{"compound": "Cr4Mo5", "space_group": "I4/mmm", "system": "neutral Mo vacancy (8-fold site), 27-site supercell, μ_Cr at the Cr-rich limit", "method": "OFR2", "remark": "doubtful: it includes the strain energy of another functional's geometry", "defect formation energy [eV]": 2.81}
{"compound": "GaCd2CuTe4", "space_group": "I-42m", "system": "neutral Cd vacancy, 32-site supercell, all Δμ = 0 relative to the elemental phases", "method": "r2SCAN+D4+SOC", "remark": "doubtful: it includes the strain energy of another functional's geometry", "defect formation energy [eV]": 1.95}
{"compound": "MgZr3N", "space_group": "Pmmm", "system": "neutral Mg-on-Zr antisite (site 2 of 2), 30-atom cell, from the pure elements", "method": "DFT-HSE06", "remark": "doubtful: it includes the strain energy of another functional's geometry", "defect formation energy [eV]": 1.36}
{"compound": "Cu2Sb2Se5", "system": "neutral Se vacancy (next to 2 Cu) in a sheet, 36-site supercell, all Δμ = 0 relative to the elemental phases", "method": "DFT-HSE06", "remark": "doubtful: it includes the strain energy of another functional's geometry", "defect formation energy [eV]": -0.32}
{"compound": "Mn6Co5Pt", "space_group": "Immm", "system": "neutral Co vacancy (site 2 of 3), 24-atom cell, from the pure elements", "method": "vdW-DF-cx", "remark": "doubtful: it includes the strain energy of another functional's geometry", "defect formation energy [eV]": 1.99}
{"compound": "Zn2Cd4S3Te3", "space_group": "P1", "system": "neutral Cd vacancy (site 2 of 4), 24-site supercell, all Δμ = 0 relative to the elemental phases", "method": "DFT (LDA)", "remark": "doubtful: it includes the strain energy of another functional's geometry", "defect formation energy [eV]": 2.45}
{"compound": "CrB-type NiB", "system": "neutral B vacancy, 24-site supercell, μ_B at the B-rich limit", "method": "DFT-PBEsol", "defect formation energy [eV]": 0.25}
{"compound": "In5Co2Zr2Hf2", "space_group": "P2/m", "system": "neutral antisite Co on the In sublattice (next to 1 Co, 4 Hf, 5 In and 2 Zr), 33-site supercell, all Δμ = 0 relative to the elemental phases", "method": "DFT-PBEsol", "defect formation energy [eV]": 1.47}